| crystal | case | functional | remark | Si-29 contact hyperfine constant [MHz] | anisotropic HF interaction constant b for ²⁹Si (defined by A∥ = a + 2b) [MHz] |
|---|---|---|---|---|---|
| diamond cubic silicon | Ir_Si, charge 0, spin 1/2, about C3v symmetry, nucleus: Si with 4 Si at 2.35 to 2.36 Å, 5.86 Å from the atom with the most spin, mean of 3 alike | DD-PBE0 on HSE06 geometries | the isotropic part lacks core polarization | -19.3 | -3.24 |